Q: What does RPBE give for Si solute at the (10-12)[1-210] symmetrical tilt grain boundary in hcp Ru (areal solute density 1/0.69 nm⁻²) (remark: the same calculation in r2SCAN missed its lab check)?
A: The segregation energy from a substitutional site in bulk Ru (negative if bound) (most stable site) is -1.00 eV.